Relaxed structures from a DFT study of V on C's site at the coherent twin boundary on (111) in C (Fd-3m)

They can include metastable forms and reference structures, such as a clean host or a free molecule. Learned potentials proposed many of the starting structures, and made any amorphous part.

A guest at one site (C431V, charge +1), relaxed in r2SCAN:
432
Lattice="7.5515 -4.3599 0 0 8.7197 0 0 0 37.0507" pbc="T T T"
C 6.292 -2.18 1.505
C 0 0 1.505
C 2.516 0 1.506
C 5.033 0 1.505
C 7.55 0 1.505
C 1.258 2.179 1.506
C 3.775 2.179 1.506
C 6.292 2.18 1.505
C 2.516 4.358 1.505
C 5.034 4.36 1.505
C 1.258 6.539 1.505
C 3.775 6.539 1.505
C 1.258 -0.727 2.019
C 3.774 -0.727 2.019
C 6.29 -0.726 2.017
C 0 1.453 2.019
C 2.516 1.453 2.021
C 5.033 1.453 2.019
C 7.551 1.453 2.019
C 1.258 3.632 2.019
C 3.775 3.632 2.019
C 6.294 3.634 2.017
C 2.516 5.811 2.017
C 5.033 5.813 2.019
C 7.549 -2.905 3.561
C 3.774 -0.729 3.561
C 6.287 -0.724 3.556
C 2.516 1.453 3.566
C 5.035 1.454 3.561
C 7.551 1.453 3.559
C 1.255 3.634 3.561
C 3.777 3.634 3.561
C 6.297 3.636 3.556
C 2.516 5.807 3.556
C 5.033 5.813 3.559
C 1.258 7.99 3.561
C 6.293 -3.632 4.073
C 5.031 -1.454 4.073
C 7.543 -1.449 4.068
C 1.257 0.726 4.076
C 3.775 0.726 4.076
C 6.291 0.728 4.073
C 2.516 2.906 4.076
C 5.042 2.911 4.068
C 1.257 5.084 4.073
C 3.776 5.084 4.073
C 0.001 7.266 4.073
C 2.516 7.257 4.068
C 6.292 -3.628 5.615
C 5.029 -1.457 5.615
C 7.521 -1.437 5.602
C 1.24 0.716 5.623
C 3.793 0.716 5.623
C 6.292 0.731 5.615
C 2.516 2.927 5.623
C 5.063 2.923 5.602
C 1.253 5.084 5.615
C 3.78 5.084 5.615
C 2.516 7.232 5.602
C 0.003 7.263 5.615
C 6.277 -2.178 6.133
C 2.516 -0.053 6.119
C 5.04 -0.004 6.138
C 7.541 0.011 6.133
C 1.212 2.206 6.119
C 3.82 2.206 6.119
C 6.307 2.182 6.133
C 2.516 4.367 6.138
C 5.043 4.371 6.133
C 7.544 4.355 6.138
C 1.253 6.525 6.133
C 3.78 6.525 6.133
C 6.247 -2.173 7.681
C 2.516 -0.3 7.673
C 5.034 -0.001 7.677
C 7.521 0.035 7.681
V 2.516 1.453 7.657
C 6.337 2.187 7.681
C 0.998 2.329 7.673
C 4.034 2.329 7.673
C 2.516 4.36 7.677
C 5.063 4.395 7.681
C 7.55 4.359 7.677
C 1.241 6.496 7.681
C 3.791 6.496 7.681
C 7.483 -2.895 8.21
C 3.798 -0.792 8.21
C 6.28 -0.72 8.202
C 5.102 1.465 8.21
C 7.551 1.453 8.202
C 6.304 3.64 8.202
C 1.213 3.686 8.21
C 3.82 3.686 8.21
C 2.516 5.799 8.202
C 5.033 5.813 8.202
C 1.234 7.927 8.21
C 7.539 -2.901 9.773
C 3.776 -0.74 9.773
C 6.288 -0.725 9.771
C 2.516 1.453 9.762
C 5.045 1.458 9.773
C 7.551 1.453 9.773
C 1.247 3.64 9.773
C 3.785 3.64 9.773
C 6.296 3.635 9.771
C 2.516 5.809 9.771
C 5.033 5.813 9.773
C 1.257 7.98 9.773
C 6.288 -2.178 10.292
C 2.516 0 10.273
C 5.034 -0.001 10.284
C 7.546 0.002 10.292
C 1.258 2.179 10.273
C 3.775 2.179 10.273
C 6.297 2.182 10.292
C 2.516 4.36 10.284
C 5.038 4.362 10.292
C 7.55 4.359 10.284
C 1.258 6.534 10.292
C 3.775 6.534 10.292
C 6.29 -2.179 11.83
C 0 0 11.826
C 2.516 -0.002 11.822
C 5.032 0 11.826
C 7.548 0 11.83
C 1.256 2.18 11.822
C 3.776 2.18 11.822
C 6.294 2.181 11.83
C 2.516 4.358 11.826
C 5.036 4.36 11.83
C 1.258 6.537 11.83
C 3.774 6.537 11.83
C 6.293 -3.633 12.341
C 5.032 -1.453 12.341
C 7.55 -1.453 12.34
C 1.259 0.727 12.336
C 3.774 0.727 12.336
C 6.291 0.727 12.341
C 2.516 2.905 12.336
C 5.035 2.907 12.34
C 1.257 5.085 12.341
C 3.775 5.085 12.341
C 0 7.266 12.341
C 2.516 7.265 12.34
C 6.293 -3.633 13.882
C 5.033 -1.453 13.882
C 7.551 -1.454 13.881
C 1.258 0.727 13.879
C 3.774 0.727 13.879
C 6.291 0.726 13.882
C 2.516 2.906 13.879
C 5.033 2.906 13.881
C 1.258 5.085 13.882
C 3.775 5.085 13.882
C 0 7.267 13.882
C 2.516 7.266 13.881
C 1.258 -0.727 14.394
C 3.775 -0.727 14.394
C 6.292 -0.727 14.394
C 0 1.453 14.394
C 2.516 1.453 14.392
C 5.033 1.453 14.394
C 7.551 1.453 14.394
C 1.258 3.632 14.394
C 3.775 3.632 14.394
C 6.292 3.633 14.394
C 2.516 5.812 14.394
C 5.033 5.813 14.394
C 1.258 -0.727 15.935
C 3.775 -0.727 15.935
C 6.292 -0.727 15.935
C -0.001 1.453 15.935
C 2.516 1.453 15.934
C 5.033 1.453 15.935
C 7.551 1.453 15.935
C 1.258 3.633 15.935
C 3.775 3.633 15.935
C 6.292 3.633 15.935
C 2.516 5.813 15.935
C 5.033 5.813 15.935
C 3.775 -2.18 16.448
C 6.292 -2.18 16.448
C -0.001 0 16.448
C 2.516 0 16.448
C 5.033 0 16.448
C 7.551 0 16.448
C 1.258 2.179 16.448
C 3.775 2.179 16.448
C 6.292 2.179 16.448
C 2.516 4.359 16.448
C 5.033 4.359 16.448
C 1.258 6.539 16.448
C 7.551 -4.36 17.989
C 3.775 -2.18 17.989
C 6.292 -2.18 17.989
C 2.516 0 17.989
C 5.033 0 17.989
C 7.551 0 17.989
C 1.258 2.179 17.989
C 3.775 2.179 17.989
C 6.292 2.179 17.989
C 2.516 4.359 17.989
C 5.033 4.359 17.989
C 1.258 6.539 17.989
C 2.516 -1.454 18.502
C 5.033 -1.454 18.502
C 7.551 -1.454 18.502
C 1.258 0.726 18.502
C 3.775 0.726 18.502
C 6.292 0.726 18.502
C 2.516 2.906 18.502
C 5.033 2.906 18.502
C 7.551 2.906 18.502
C 1.258 5.086 18.502
C 3.775 5.086 18.502
C 6.292 5.086 18.502
C 5.033 -1.454 20.043
C 7.551 -1.454 20.043
C 1.258 0.726 20.043
C 3.775 0.726 20.043
C 6.292 0.726 20.043
C 2.516 2.906 20.043
C 5.033 2.906 20.043
C 7.551 2.906 20.043
C 1.258 5.086 20.043
C 3.775 5.086 20.043
C 6.292 5.086 20.043
C 2.516 7.266 20.043
C 7.551 -2.907 20.556
C 3.775 -0.727 20.556
C 6.292 -0.727 20.556
C 2.516 1.453 20.556
C 5.033 1.453 20.556
C 7.551 1.453 20.556
C 1.258 3.633 20.556
C 3.775 3.633 20.556
C 6.292 3.633 20.556
C 2.516 5.813 20.556
C 5.033 5.813 20.556
C 1.258 7.993 20.556
C 7.551 -2.907 22.096
C 3.775 -0.727 22.096
C 6.292 -0.727 22.096
C 2.516 1.453 22.096
C 5.033 1.453 22.096
C 7.551 1.453 22.096
C 1.258 3.633 22.096
C 3.775 3.633 22.096
C 6.292 3.633 22.096
C 2.516 5.813 22.096
C 5.033 5.813 22.096
C 1.258 7.993 22.096
C 6.292 -2.18 22.61
C 2.516 0 22.61
C 5.033 0 22.61
C 7.551 0 22.61
C 1.258 2.18 22.61
C 3.775 2.18 22.61
C 6.292 2.18 22.61
C 2.516 4.359 22.61
C 5.033 4.359 22.61
C 7.551 4.359 22.61
C 1.258 6.539 22.61
C 3.775 6.539 22.61
C 6.292 -2.18 24.15
C 2.516 0 24.15
C 5.033 0 24.15
C 7.551 0 24.15
C 1.258 2.18 24.15
C 3.775 2.18 24.15
C 6.292 2.18 24.15
C 2.516 4.359 24.15
C 5.033 4.359 24.15
C 7.551 4.359 24.15
C 1.258 6.539 24.15
C 3.775 6.539 24.15
C 5.033 -1.454 24.663
C 7.551 -1.454 24.663
C 1.258 0.726 24.663
C 3.775 0.726 24.663
C 6.292 0.726 24.663
C 2.516 2.906 24.663
C 5.033 2.906 24.663
C 7.551 2.906 24.663
C 1.258 5.086 24.663
C 3.775 5.086 24.663
C 6.292 5.086 24.663
C 2.516 7.266 24.663
C 5.033 -1.454 26.203
C 7.551 -1.454 26.203
C 1.258 0.726 26.203
C 3.775 0.726 26.203
C 6.292 0.726 26.203
C 2.516 2.906 26.203
C 5.033 2.906 26.203
C 7.551 2.906 26.203
C 1.258 5.086 26.203
C 3.775 5.086 26.203
C 6.292 5.086 26.203
C 2.516 7.266 26.203
C 7.551 -2.907 26.719
C 3.775 -0.727 26.719
C 6.292 -0.727 26.719
C 2.516 1.453 26.719
C 5.033 1.453 26.719
C 7.551 1.453 26.719
C 1.258 3.633 26.719
C 3.775 3.633 26.719
C 6.292 3.633 26.719
C 2.516 5.813 26.719
C 5.033 5.813 26.719
C 1.258 7.993 26.719
C 7.551 -2.907 28.284
C 3.775 -0.727 28.284
C 6.292 -0.727 28.284
C 2.516 1.453 28.284
C 5.033 1.453 28.284
C 7.551 1.453 28.284
C 1.258 3.633 28.284
C 3.775 3.633 28.284
C 6.292 3.633 28.284
C 2.516 5.813 28.284
C 5.033 5.813 28.284
C 1.258 7.993 28.284
C 5.033 -1.454 28.801
C 7.551 -1.454 28.801
C 1.258 0.726 28.801
C 3.775 0.726 28.801
C 6.292 0.726 28.801
C 2.516 2.906 28.801
C 5.033 2.906 28.801
C 7.551 2.906 28.801
C 1.258 5.086 28.801
C 3.775 5.086 28.801
C 6.292 5.086 28.801
C 2.516 7.266 28.801
C 5.033 -1.454 30.34
C 7.551 -1.454 30.34
C 1.258 0.726 30.34
C 3.775 0.726 30.34
C 6.292 0.726 30.34
C 2.516 2.906 30.34
C 5.033 2.906 30.34
C 7.551 2.906 30.34
C 1.258 5.086 30.34
C 3.775 5.086 30.34
C 6.292 5.086 30.34
C 2.516 7.266 30.34
C 6.292 -2.18 30.854
C 2.516 0 30.853
C 5.033 0 30.854
C 7.551 0 30.854
C 1.258 2.18 30.853
C 3.775 2.18 30.853
C 6.292 2.18 30.854
C 2.516 4.359 30.854
C 5.033 4.359 30.854
C 7.551 4.359 30.854
C 1.258 6.539 30.854
C 3.775 6.539 30.854
C 6.292 -2.18 32.394
C 2.516 0 32.394
C 5.033 0 32.394
C 7.551 0 32.394
C 1.258 2.18 32.394
C 3.775 2.18 32.394
C 6.292 2.18 32.394
C 2.516 4.359 32.394
C 5.033 4.359 32.394
C 7.551 4.359 32.394
C 1.258 6.539 32.394
C 3.775 6.539 32.394
C 7.551 -2.907 32.907
C 3.775 -0.727 32.907
C 6.292 -0.727 32.907
C 2.516 1.453 32.907
C 5.033 1.453 32.907
C 7.551 1.453 32.907
C 1.258 3.633 32.907
C 3.775 3.633 32.907
C 6.292 3.633 32.907
C 2.516 5.813 32.907
C 5.033 5.813 32.907
C 1.258 7.993 32.907
C 7.551 -2.907 34.448
C 3.775 -0.727 34.448
C 6.292 -0.727 34.448
C 2.516 1.453 34.448
C 5.033 1.453 34.448
C 7.551 1.453 34.448
C 1.258 3.633 34.448
C 3.775 3.633 34.448
C 6.292 3.633 34.448
C 2.516 5.813 34.448
C 5.033 5.813 34.448
C 1.258 7.993 34.448
C 2.516 -1.454 34.961
C 5.033 -1.454 34.961
C 7.551 -1.454 34.961
C 1.258 0.726 34.961
C 3.775 0.726 34.961
C 6.292 0.726 34.961
C 2.516 2.906 34.961
C 5.033 2.906 34.961
C 7.551 2.906 34.961
C 1.258 5.086 34.961
C 3.775 5.086 34.961
C 6.292 5.086 34.961
C 6.292 -3.634 36.502
C 2.516 -1.454 36.502
C 5.033 -1.454 36.502
C 1.258 0.726 36.502
C 3.775 0.726 36.502
C 6.292 0.726 36.502
C -0.001 2.906 36.502
C 2.516 2.906 36.502
C 5.033 2.906 36.502
C 7.551 2.906 36.502
C 1.258 5.086 36.502
C 3.775 5.086 36.502
C 3.775 -2.18 37.015
C 6.292 -2.18 37.015
C 0 0 37.015
C 2.516 0 37.015
C 5.033 0 37.015
C 7.551 0 37.015
C 1.258 2.179 37.015
C 3.775 2.179 37.015
C 6.292 2.179 37.015
C 2.516 4.359 37.015
C 5.033 4.359 37.015
C 1.258 6.539 37.015

A guest at one site (C431V, charge +1), relaxed in r2SCAN:
432
Lattice="7.5515 -4.3599 0 0 8.7197 0 0 0 37.0507" pbc="T T T"
C 6.278 -2.186 1.488
C 2.506 -0.007 1.49
C 5.022 -0.008 1.493
C 7.54 -0.011 1.487
C 1.247 2.173 1.49
C 3.765 2.173 1.492
C 6.28 2.169 1.489
C 2.505 4.352 1.493
C 5.019 4.353 1.489
C 7.539 4.352 1.49
C 1.247 6.529 1.488
C 3.76 6.534 1.487
C 7.538 -2.912 1.999
C 3.763 -0.734 2.006
C 6.28 -0.735 2.005
C 2.507 1.446 2.002
C 5.022 1.445 2.006
C 7.539 1.437 1.996
C 1.247 3.625 2.006
C 3.763 3.625 2.006
C 6.277 3.623 1.998
C 2.504 5.805 2.005
C 5.015 5.81 1.996
C 1.248 7.983 1.999
C 7.532 -2.909 3.536
C 3.763 -0.734 3.55
C 6.279 -0.734 3.548
C 2.508 1.448 3.542
C 5.021 1.445 3.55
C 7.539 1.431 3.529
C 1.247 3.625 3.55
C 3.762 3.625 3.55
C 6.273 3.621 3.533
C 2.504 5.804 3.548
C 5.009 5.812 3.529
C 1.248 7.976 3.536
C 1.248 0.72 4.033
C 7.538 2.869 4.023
C 6.254 5.092 4.023
C 5.021 -1.459 4.062
C 7.538 -1.458 4.062
C 3.763 0.719 4.065
C 6.28 0.716 4.062
C 2.504 2.898 4.065
C 5.02 2.897 4.063
C 1.248 5.076 4.062
C 3.761 5.08 4.062
C 2.507 7.256 4.062
C 5.025 -1.457 5.611
C 7.536 -1.451 5.61
C 1.25 0.721 5.569
C 3.768 0.723 5.612
C 6.282 0.72 5.609
C 2.511 2.901 5.612
C 5.023 2.899 5.61
C 7.531 2.863 5.552
C 1.252 5.079 5.611
C 3.765 5.079 5.609
C 6.245 5.09 5.552
C 2.512 7.251 5.61
C 7.462 4.308 5.86
C 6.286 -2.176 6.127
C 2.516 -0.023 6.125
C 5.026 -0.002 6.13
C 7.543 0.002 6.132
C 1.239 2.19 6.125
C 3.766 2.174 6.133
C 6.282 2.168 6.121
C 2.512 4.353 6.13
C 5.019 4.355 6.121
C 1.259 6.53 6.127
C 3.774 6.53 6.132
V 0.439 0.253 7.519
C 6.258 -2.12 7.693
C 2.564 -0.023 7.699
C 5.036 0.023 7.678
C 7.549 0.012 7.681
C 1.263 2.231 7.699
C 3.783 2.184 7.68
C 6.306 2.192 7.672
C 2.538 4.349 7.678
C 5.052 4.364 7.672
C 1.294 6.478 7.693
C 3.786 6.53 7.681
C 5.036 -2.9 8.206
C 3.812 -0.732 8.211
C 6.272 -0.681 8.203
C 2.525 1.457 8.228
C 5.037 1.463 8.198
C 3.786 3.63 8.198
C 6.291 3.631 8.198
C 1.273 3.666 8.211
C 0.008 5.81 8.206
C 2.547 5.771 8.203
C 7.481 -2.639 8.35
C 1.456 7.797 8.35
C 5.044 -2.901 9.779
C 1.309 -0.756 9.826
C 3.798 -0.722 9.784
C 6.294 -0.707 9.782
C 0 1.511 9.826
C 2.525 1.457 9.791
C 5.044 1.463 9.771
C 1.274 3.65 9.784
C 3.79 3.636 9.771
C 6.31 3.642 9.759
C 0.01 5.818 9.779
C 2.536 5.803 9.782
C 3.789 -2.178 10.298
C 6.286 -2.157 10.324
C 0.015 0.008 10.292
C 2.545 0.002 10.319
C 5.047 0.013 10.299
C 1.275 2.202 10.319
C 3.789 2.187 10.295
C 6.306 2.19 10.289
C 0.009 4.37 10.298
C 2.536 4.363 10.299
C 5.05 4.365 10.289
C 1.276 6.521 10.324
C 3.787 -2.175 11.84
C 0.015 0.008 11.836
C 2.536 0.006 11.85
C 5.045 0.01 11.841
C 1.274 2.192 11.85
C 3.789 2.187 11.839
C 6.304 2.188 11.833
C 0.01 4.366 11.84
C 2.532 4.364 11.841
C 5.047 4.365 11.833
C 6.295 -2.167 11.851
C 1.272 6.534 11.851
C 5.047 2.913 12.349
C 6.303 -3.627 12.351
C 2.53 -1.451 12.358
C 5.041 -1.444 12.359
C 1.273 0.734 12.354
C 3.79 0.735 12.358
C 6.304 0.735 12.351
C 0.009 2.915 12.358
C 2.532 2.914 12.358
C 1.271 5.087 12.359
C 3.789 5.091 12.351
C 0.011 7.271 12.351
C 6.303 -3.628 13.892
C 2.528 -1.449 13.895
C 5.042 -1.446 13.896
C 1.269 0.732 13.894
C 3.787 0.733 13.896
C 6.303 0.733 13.892
C 0.01 2.913 13.895
C 2.529 2.912 13.896
C 5.045 2.912 13.891
C 1.269 5.089 13.896
C 3.787 5.091 13.892
C 0.01 7.272 13.892
C 5.044 -2.901 14.405
C 1.268 -0.722 14.405
C 3.785 -0.721 14.409
C 6.302 -0.72 14.407
C 0.01 1.458 14.405
C 2.528 1.459 14.407
C 5.045 1.459 14.406
C 1.269 3.637 14.409
C 3.787 3.638 14.406
C 6.303 3.638 14.405
C 0.01 5.818 14.405
C 2.528 5.817 14.407
C 5.043 -2.902 15.945
C 1.267 -0.723 15.945
C 3.784 -0.722 15.947
C 6.301 -0.722 15.946
C 0.008 1.457 15.945
C 2.526 1.458 15.946
C 5.043 1.458 15.945
C 1.267 3.637 15.947
C 3.785 3.638 15.945
C 6.301 3.637 15.945
C 0.008 5.817 15.945
C 2.526 5.817 15.946
C 3.784 -2.176 16.458
C 6.301 -2.176 16.457
C 0.008 0.004 16.457
C 2.525 0.004 16.458
C 5.042 0.004 16.458
C 1.267 2.184 16.458
C 3.784 2.184 16.458
C 6.301 2.184 16.458
C 0.008 4.364 16.458
C 2.526 4.364 16.458
C 5.043 4.364 16.458
C 1.267 6.544 16.457
C 3.782 -2.177 17.997
C 6.3 -2.177 17.997
C 0.007 0.003 17.997
C 2.524 0.003 17.997
C 5.041 0.003 17.997
C 1.265 2.183 17.997
C 3.783 2.183 17.997
C 6.3 2.183 17.997
C 0.007 4.363 17.997
C 2.524 4.363 17.997
C 5.041 4.363 17.997
C 1.265 6.543 17.997
C 6.299 -3.63 18.509
C 2.523 -1.45 18.509
C 5.041 -1.45 18.509
C 1.265 0.729 18.51
C 3.782 0.73 18.509
C 6.299 0.73 18.509
C 0.006 2.909 18.509
C 2.523 2.909 18.509
C 5.041 2.91 18.509
C 1.265 5.089 18.509
C 3.782 5.089 18.509
C 0.006 7.269 18.509
C 6.298 -3.631 20.048
C 2.522 -1.451 20.048
C 5.039 -1.451 20.048
C 1.263 0.729 20.049
C 3.78 0.729 20.048
C 6.298 0.729 20.048
C 0.005 2.909 20.048
C 2.522 2.909 20.048
C 5.039 2.909 20.048
C 1.263 5.089 20.048
C 3.781 5.089 20.048
C 0.005 7.268 20.048
C 5.039 -2.905 20.561
C 1.263 -0.725 20.561
C 3.78 -0.725 20.561
C 6.297 -0.725 20.561
C 0.004 1.455 20.561
C 2.521 1.455 20.561
C 5.039 1.455 20.561
C 1.263 3.635 20.561
C 3.78 3.635 20.561
C 6.297 3.635 20.561
C 0.004 5.815 20.561
C 2.522 5.815 20.561
C 5.037 -2.906 22.1
C 1.261 -0.726 22.1
C 3.779 -0.726 22.1
C 6.296 -0.726 22.1
C 0.003 1.454 22.1
C 2.52 1.454 22.1
C 5.037 1.454 22.1
C 1.261 3.634 22.1
C 3.779 3.634 22.1
C 6.296 3.634 22.1
C 0.003 5.814 22.1
C 2.52 5.814 22.1
C 3.778 -2.179 22.612
C 6.295 -2.179 22.612
C 0.002 0.001 22.612
C 2.52 0.001 22.612
C 5.037 0.001 22.612
C 1.261 2.181 22.612
C 3.778 2.181 22.612
C 6.295 2.181 22.612
C 0.002 4.361 22.612
C 2.52 4.361 22.612
C 5.037 4.361 22.612
C 1.261 6.54 22.612
C 3.777 -2.18 24.151
C 6.294 -2.18 24.151
C 0.001 0 24.151
C 2.518 0 24.151
C 5.035 0 24.151
C 1.26 2.18 24.151
C 3.777 2.18 24.151
C 6.294 2.18 24.151
C 0.001 4.36 24.151
C 2.518 4.36 24.151
C 5.035 4.36 24.151
C 1.26 6.54 24.151
C 6.293 -3.634 24.664
C 2.518 -1.454 24.664
C 5.035 -1.454 24.664
C 1.259 0.726 24.664
C 3.776 0.726 24.664
C 6.293 0.726 24.664
C 0 2.906 24.664
C 2.518 2.906 24.664
C 5.035 2.906 24.664
C 1.259 5.086 24.664
C 3.776 5.086 24.664
C 0.001 7.266 24.664
C 5.033 -1.455 26.201
C 7.551 -1.455 26.201
C 1.258 0.725 26.201
C 3.775 0.725 26.201
C 6.292 0.725 26.201
C 2.516 2.905 26.201
C 5.033 2.905 26.201
C 7.551 2.905 26.201
C 1.258 5.085 26.201
C 3.775 5.085 26.201
C 6.292 5.085 26.201
C 2.516 7.265 26.201
C 7.55 -2.908 26.717
C 3.774 -0.728 26.718
C 6.291 -0.728 26.717
C 2.516 1.452 26.717
C 5.033 1.452 26.717
C 7.55 1.452 26.717
C 1.257 3.632 26.718
C 3.774 3.632 26.717
C 6.291 3.632 26.717
C 2.516 5.812 26.718
C 5.033 5.812 26.717
C 1.257 7.992 26.717
C 7.548 -2.909 28.28
C 3.773 -0.729 28.28
C 6.29 -0.729 28.28
C 2.514 1.451 28.28
C 5.031 1.451 28.28
C 7.548 1.451 28.28
C 1.255 3.631 28.28
C 3.773 3.631 28.28
C 6.29 3.631 28.28
C 2.514 5.811 28.28
C 5.031 5.811 28.28
C 1.255 7.991 28.28
C 5.031 -1.456 28.797
C 7.548 -1.456 28.797
C 1.255 0.724 28.797
C 3.772 0.724 28.797
C 6.289 0.724 28.797
C 2.514 2.904 28.797
C 5.031 2.904 28.797
C 7.548 2.904 28.797
C 1.255 5.084 28.797
C 3.772 5.084 28.797
C 6.289 5.084 28.797
C 2.514 7.264 28.797
C 5.029 -1.457 30.334
C 7.546 -1.457 30.334
C 1.254 0.723 30.334
C 3.771 0.723 30.334
C 6.288 0.723 30.334
C 2.512 2.903 30.334
C 5.029 2.903 30.334
C 7.546 2.903 30.334
C 1.254 5.083 30.334
C 3.771 5.083 30.334
C 6.288 5.083 30.334
C 2.512 7.263 30.334
C 6.287 -2.184 30.847
C 2.512 -0.004 30.847
C 5.029 -0.004 30.847
C 7.546 -0.004 30.847
C 1.253 2.176 30.847
C 3.77 2.176 30.847
C 6.287 2.176 30.847
C 2.512 4.356 30.847
C 5.029 4.356 30.847
C 7.546 4.356 30.847
C 1.253 6.536 30.847
C 3.77 6.536 30.847
C 6.286 -2.185 32.386
C 2.51 -0.005 32.386
C 5.027 -0.005 32.386
C 7.545 -0.005 32.386
C 1.252 2.175 32.386
C 3.769 2.175 32.386
C 6.286 2.175 32.386
C 2.51 4.355 32.386
C 5.027 4.355 32.386
C 7.545 4.355 32.386
C 1.252 6.535 32.386
C 3.769 6.535 32.386
C 7.544 -2.912 32.898
C 3.768 -0.732 32.898
C 6.286 -0.732 32.898
C 2.51 1.448 32.898
C 5.027 1.448 32.898
C 7.544 1.448 32.898
C 1.251 3.628 32.898
C 3.768 3.628 32.898
C 6.286 3.628 32.898
C 2.51 5.808 32.898
C 5.027 5.808 32.898
C 1.251 7.988 32.898
C 7.543 -2.913 34.437
C 3.767 -0.732 34.437
C 6.284 -0.733 34.437
C 2.508 1.448 34.438
C 5.026 1.447 34.437
C 7.543 1.447 34.437
C 1.25 3.627 34.437
C 3.767 3.627 34.437
C 6.284 3.627 34.437
C 2.508 5.807 34.437
C 5.025 5.807 34.437
C 1.25 7.987 34.437
C 5.025 -1.459 34.95
C 7.542 -1.46 34.949
C 1.249 0.721 34.95
C 3.767 0.721 34.95
C 6.284 0.72 34.95
C 2.508 2.901 34.95
C 5.025 2.9 34.95
C 7.542 2.9 34.95
C 1.249 5.08 34.95
C 3.766 5.081 34.95
C 6.284 5.08 34.95
C 2.508 7.261 34.949
C 5.023 -1.46 36.489
C 7.541 -1.461 36.488
C 1.248 0.72 36.489
C 3.766 0.72 36.489
C 6.282 0.719 36.489
C 2.507 2.9 36.489
C 5.023 2.9 36.489
C 7.541 2.899 36.489
C 1.248 5.079 36.489
C 3.764 5.08 36.489
C 6.282 5.08 36.489
C 2.506 7.26 36.488
C 6.281 -2.186 37
C 2.507 -0.007 37.001
C 5.023 -0.007 37.003
C 7.541 -0.009 37
C 1.248 2.173 37.001
C 3.765 2.173 37.002
C 6.281 2.172 37.001
C 2.506 4.353 37.003
C 5.022 4.353 37.001
C 7.54 4.353 37.001
C 1.248 6.532 37
C 3.763 6.534 37
